DFT results

When the reaction Ru(dmbd)(CO)3* → Ru(CH3C(CH)C(CH2)CH3)(CO)3* + H* on Ru(10-15) precovered with 1.2 dmbd per nm² (1.69 nm² cell, dmbd: 2,3-dimethylbutadiene) is calculated with harmonic transition-state theory on rev-vdW-DF2 (remark: this method missed its lab check on clean surfaces' barriers; may be too fast, as any rise to the separated fragments isn't counted), the log10 of the reactive sticking coefficient at 300 °C, neglecting site blocking by the layer is 0.0.